Calculated properties

According to DFT-HSE06, BaSrDyNbO6 in No. 216 has a volume of 14.8 Å³/atom. At the r2SCAN+U level, Cs2Ni2(TeO3)3 in No. 160 shows an energy of formation of -1.37 eV/atom. According to HSEsol, ordered Sr0.25Ca0.75S in No. 166 has a calculated band gap of 3.21 eV. At the DFT-r2SCAN level, LiGaF4 in No. 20 shows a density of 3.65 g/cm³, an energy above competing phases of 25 meV/atom and a cohesive energy of 4.31 eV/atom. At the DFT-PBE level, PbCu2O4 in No. 88 shows a calculated band gap of 0.00 eV. According to DFT-PBE, Na2TiCl4 in No. 55 has a density of 2.43 g/cm³, an energy above competing phases of 86 meV/atom and a cohesive energy of 3.52 eV/atom. At the DFT-r2SCAN level, Eu3Cu2Be2P4 in No. 164 shows an energy of formation of -0.92 eV/atom. At the r2SCAN+rVV10 level, Na2LiBe3As3 in No. 160 shows a density of 3.12 g/cm³, an energy above competing phases of 34 meV/atom and a cohesive energy of 3.26 eV/atom.